DFT results

1. non-crystalline Al2O3 with 7.2 surface OH groups per square nanometer, reaction Mo(CO)6 → Mo(CO)5* + CO at a full inhibitor layer of 1,2,4-triazole (bound by triazole + OH* → C2H2N3* + H2O; 2.7 per nm²), less one molecule per cell,, 10 Pa gas pressure, 1.11 nm² cell: transition-state theory on ωB97M-V//r2SCAN+rVV10 (remark: not checked against measurements; one patch of a glass that a learned potential made; the slab has a lower form; with estimated vibrations) Arrhenius activation energy of the reaction from the adsorbed state (250 °C) 1.31 eV, log10 of the rate constant of the reaction from the adsorbed state in s⁻¹ (250 °C) -0.3, log10 of the reverse rate constant in s⁻¹ (250 °C) 5.7, log10 of the reaction probability per collision (250 °C) -11.2
2. amorphous SiO2 with 4.1 OH per nm², reaction O-H* + Ru(tmm)(CO)3 → O-Ru(CO)3(tmm·H)* (Ru(tmm)(CO)3 = tricarbonyl(trimethylenemethane)ruthenium) at a full inhibitor layer of methanesulfonic acid (bound by MeSO3H + OH* → CH3SO3* + H2O; 3.4 per nm²), less one molecule per cell,, 1.45 nm² cell, gas at 10 Pa: transition-state theory on ωB97M-V//r2SCAN+rVV10 (remark: not checked against measurements; from a constrained structure, not a true saddle; one patch of a glass that a learned potential made; the slab has a lower form; with estimated vibrations) Arrhenius activation energy of the reaction from the adsorbed state (250 °C) 1.46 eV, log10 of the rate constant of the reaction from the adsorbed state in s⁻¹ (250 °C) -2.1, log10 of the reverse rate constant in s⁻¹ (250 °C) 4.3, log10 of the forward rate per site in s⁻¹, ignoring the reverse reaction (250 °C) -8.3
3. clean W(110) surface, reaction HfCp(NMe2)3 → C11H22HfN3* + H* (by C-H scission; HfCp(NMe2)3 = (cyclopentadienyl)tris(dimethylamido)hafnium) at a full inhibitor layer of bis(dimethylamino)dimethylsilane (bound by SiMe2(NMe2)2 → SiC4H12N* + C2H6N*; 1.3 per nm²), less one molecule per cell,, 10 Pa gas pressure, 1.48 nm² cell: transition-state theory on rev-vdW-DF2//r2SCAN+rVV10 (remark: not checked against measurements; an unconfirmed saddle; with estimated vibrations) Arrhenius activation energy of the reaction from the adsorbed state (250 °C) 0.48 eV, log10 of the rate constant of the reaction from the adsorbed state in s⁻¹ (250 °C) 8.5, log10 of the reverse rate constant in s⁻¹ (250 °C) 4.7, log10 of the reaction probability per collision (250 °C) 0.0
4. a-Si3N4 slab terminated by NH2 (4.3 nm⁻²) and NH (4.3 nm⁻²), reaction N-H* + HfCpCl3 → N-Hf(C5H5)Cl2* + HCl (HfCpCl3 = trichloro(cyclopentadienyl)hafnium) at a full inhibitor layer of acetic acid (bound by AcOH + NH2* → C2H3O2* + NH3; 4.3 per nm²), less one molecule per cell,, 10 Pa gas pressure, 1.16 nm² cell: transition-state theory on HSE06-D3(BJ)//r2SCAN+rVV10 (remark: not checked against measurements; its edge-sharing tetrahedra may be unusually reactive; one patch of a glass that a learned potential made; the slab has a lower form; with estimated vibrations) Arrhenius activation energy of the reaction from the adsorbed state (250 °C) 1.69 eV, log10 of the rate constant of the reaction from the adsorbed state in s⁻¹ (250 °C) -3.2, log10 of the reaction probability per collision (250 °C) -9.8
5. clean TiN(100) surface, reaction Ru(PhEt)(Et-chd) → Ru(PhEt)* + Et-chd* (Ru(PhEt)(Et-chd) = (1-ethyl-1,4-cyclohexadiene)(ethylbenzene)ruthenium), 10 Pa gas pressure, 1.16 nm² cell: transition-state theory on rev-vdW-DF2//r2SCAN+rVV10 (remark: this method missed its lab check on sticking probabilities; a lower path may exist; a lower, reacted state exists; crowded by its periodic images; other bonds change too; the saddle may be that of another motion) Arrhenius activation energy of the reaction from the adsorbed state (250 °C) 1.39 eV, log10 of the rate constant of the reaction from the adsorbed state in s⁻¹ (250 °C) -0.4, log10 of the reverse rate constant in s⁻¹ (250 °C) -9.4, log10 of the reaction probability per collision (250 °C) -9.6
6. non-crystalline HfO2 with 6.7 surface OH groups per square nanometer, reaction O-H* + Ru(EtCp)2 → O-Ru(EtCp)* + EtCpH (Ru(EtCp)2 = bis(ethylcyclopentadienyl)ruthenium) at a full inhibitor layer of trimethoxy(propyl)silane (bound by Si(nPr)(OMe)3 + H* → SiC5H13O2* + CH4O; 2.5 per nm²), less one molecule per cell,, 10 Pa gas pressure, 1.19 nm² cell: transition-state theory on r2SCAN+rVV10 (remark: not checked against measurements; a surface atom is drawn up, over an unknown barrier; an unconfirmed saddle; one patch of a glass that a learned potential made; with estimated vibrations) Arrhenius activation energy of the reaction from the adsorbed state (250 °C) 3.23 eV, log10 of the prefactor of the reaction from the adsorbed state in s⁻¹ (250 °C) 12.5, log10 of the rate constant of the reaction from the adsorbed state in s⁻¹ (250 °C) -18.7, log10 of the reverse rate constant in s⁻¹ (250 °C) 7.7, log10 of the reaction probability per collision (250 °C) -30.4
7. clean (001) surface of C54-type TiSi2, reaction Hf(NMe2)4 → C8H23HfN4* + H* (by C-H scission; Hf(NMe2)4 = tetrakis(dimethylamido)hafnium) at a full inhibitor layer of bis(dimethylamino)dimethylsilane (bound by SiMe2(NMe2)2 → SiC4H12N* + C2H6N*; 1.3 per nm²), 10 Pa gas pressure, 1.57 nm² cell: transition-state theory on optB88-vdW//r2SCAN+rVV10 (remark: not checked against measurements; the slab has a lower form; with estimated vibrations) Arrhenius activation energy of the reaction from the adsorbed state (250 °C) 1.53 eV, log10 of the rate constant of the reaction from the adsorbed state in s⁻¹ (250 °C) -6.7, log10 of the reaction probability per collision (250 °C) -18.3
8. clean Ru(0001) surface, reaction C6H17N2Si* + H2O → SiMe2(NMe2)2 + OH* at a full inhibitor layer of bis(dimethylamino)dimethylsilane (bound by SiMe2(NMe2)2 → SiC6H17N2* + ½ H2; 1.9 per nm²), 10 Pa gas pressure, 1.57 nm² cell: transition-state theory on r2SCAN+rVV10 (remark: this method missed its lab check on layers' densities and losses; the reference surface relaxed to a lower form) Arrhenius activation energy of the reaction from the adsorbed state (250 °C) 0.69 eV, log10 of the prefactor of the reaction from the adsorbed state in s⁻¹ (250 °C) 11.5, log10 of the rate constant of the reaction from the adsorbed state in s⁻¹ (250 °C) 4.9, log10 of the reverse rate constant in s⁻¹ (250 °C) 7.0, Arrhenius activation energy of desorption of the gaseous product (250 °C) 0.92 eV, log10 of the prefactor of desorption of the gaseous product in s⁻¹ (250 °C) 19.9